Co(tmeda)(CH3)Cl adsorbed on Co(0001), tmeda: tetramethylethylenediamine / rev-vdW-DF2 (remark: this method missed its lab check; some starts fell apart, so it may be short-lived) / E_form (ref. Co(s), CH4(g), NH3(g), HCl(g), H2(g)): 5.25 eV
single water molecule introduced into a-InGaZnO4 (remaining whole or reacting to form two -OH groups), at a site beside a void where it rests at charge 0 as two hydroxyls, with O bonded to Ga at 1.96 Å, Zn at 2.12 Å, In at 2.40 Å, and O bonded to Ga at 1.98 Å, Zn at 1.99 Å, Fermi level at the conduction band minimum, against water vapour / HSE (remark: a learned potential made the glass; not checked against measurements, and a related check on crystals missed; without dispersion; one site in one model) / formation energy in charge state 0: -0.79 eV
MoF2* on F-precovered Mo(110), 3.6 F nm⁻², 1.12 nm² cell / r²SCAN+rVV10//rev-vdW-DF2 (remark: the same calculation in rev-vdW-DF2 missed its lab check on clean surfaces) / E_f [reference phases: Mo(s), HF(g), H2(g)]: -2.25 eV / E_ads − E_ads(clean surface), positive if weaker: -0.12 eV
Rh(CH3C(O)CHC(CH2)O)(acac)2 adsorbed on Rh(111) precovered with 15.9 Si per nm², 1.57 nm² cell, acac: acetylacetonate / r²SCAN+rVV10//rev-vdW-DF2 (remark: the same calculation in rev-vdW-DF2 missed its lab check on clean surfaces; the slab's lower magnetic state isn't used) / energy of formation from Rh(s), CH4(g), H2O(g) and H2(g): 15.51 eV
atomic phosphorus adsorbed on Si-terminated NbSi2(10-12) / rev-vdW-DF2 (remark: this method missed its lab check) / ΔE_form (ref. PH3(g) and H2(g)): -1.44 eV
Al(CH3CH(CH3)O)I adsorbate on the Al3Ti(110) slab with a terminating Al layer / r²SCAN+rVV10//rev-vdW-DF2 (remark: the same calculation in rev-vdW-DF2 missed its lab check) / E_form (ref. Al(s), CH4(g), H2O(g), HI(g), H2(g)): -1.57 eV
Mo(CH3NCH2) surface species on a Mo5Si3(110) slab with silicon termination / rev-vdW-DF2 (remark: this method missed its lab check) / energy of formation from Mo(s), CH4(g), NH3(g) and H2(g): 2.41 eV
N(CH3)2 adsorbed on Si-terminated tetragonal MoSi2(112) precovered with 1.6 N(CH3)2 per nm², 1.24 nm² cell / r²SCAN+rVV10//rev-vdW-DF2 (remark: the same calculation in rev-vdW-DF2 missed its lab check on clean surfaces) / ΔEf (vs. CH4(g), NH3(g), H2(g)): 0.96 eV / E_ads − E_ads(clean surface), positive if weaker: 0.17 eV
surface-bound Mo(NH2)(CO)4 on (001)-oriented, Mo/N-terminated beta-phase Mo2N / rev-vdW-DF2 (remark: this method missed its lab check) / E_form (ref. Mo(s), CH4(g), H2O(g), NH3(g), H2(g)): 3.65 eV
SiFI2 adsorbed on the (131) surface of C54-phase TiSi2 with mixed Si/Ti termination (lattice parameters a < b < c) / rev-vdW-DF2 (remark: this method missed its lab check) / formation energy ΔEf with respect to gaseous HF, SiH4, HI and H2: -5.14 eV
substitutional nitrogen impurity (N_O) in amorphous In-Ga-Zn-O of composition In:Ga:Zn = 1:3:2, at an O site originally bonded to Ga at 1.84 Å, Zn at 1.88 Å, In at 2.22 Å, Fermi level at the conduction band minimum, against ½N2 and ½O2 / HSE (remark: a learned potential made the glass; not checked against measurements, and a related check on crystals missed; one site in one model) / formation energy in charge state +1: 6.22 eV / formation energy in charge state -1: 3.10 eV
CH3O(ads) on the mixed Sc–Si termination of ScSi(010) (unit cell edges c < a < b) / optB88-vdW//rev-vdW-DF2 (remark: the same calculation in rev-vdW-DF2 missed its lab check) / ΔEf (vs. CH4(g), H2O(g), H2(g)): -0.84 eV
cyclo[C(CH2CH3)(SiCl2)CHCHCHCH]* on Ni/Si-terminated NiSi(111) / RPBE//rev-vdW-DF2 (remark: the same calculation in rev-vdW-DF2 missed its lab check) / formation energy ΔEf with respect to gaseous CH4, SiH4, HCl and H2: 6.14 eV
CCHCHC(C)CCHO/Ru(0001) / rev-vdW-DF2 (remark: this method missed its lab check) / ΔEf (vs. CH4(g), H2O(g), H2(g)): 7.37 eV
AlH(CH3) adsorbed on the Al/Sc-terminated Al3Sc(111) surface / optB88-vdW//rev-vdW-DF2 (remark: the same calculation in rev-vdW-DF2 missed its lab check; some starts fell apart, so it may be short-lived) / formation energy with respect to solid Al and gas-phase CH4: -0.45 eV
CH3NHCH/Cu(111) / RPBE//rev-vdW-DF2 (remark: the same calculation in rev-vdW-DF2 missed its lab check) / ΔEf (vs. CH4(g), NH3(g), H2(g)): 3.65 eV